Simulation summary

pristine Al(110) after an uptake of 8.9 F atoms nm⁻², recoil ejection of AlF from the surface, kick along the outward normal to the group AlF as a whole, which has 4 Al-F and 1 Al-Al bonds to the surface and whose Al lies 1.43 Å below the highest atom, 0.90 nm² cell at 0 K, one trajectory after a recoil of 11.63 eV by r2SCAN molecular dynamics => net restoring force F acting on the recoiling AlF at 7.77 fs 4.84 eV/Å, net restoring force F acting on the recoiling AlF at 15.92 fs 5.27 eV/Å, net restoring force F acting on the recoiling AlF at 26.68 fs 2.96 eV/Å, net restoring force F acting on the recoiling AlF at 37.68 fs 2.34 eV/Å, net restoring force F acting on the recoiling AlF at 50.56 fs 2.04 eV/Å, net restoring force F acting on the recoiling AlF at 65.28 fs 1.66 eV/Å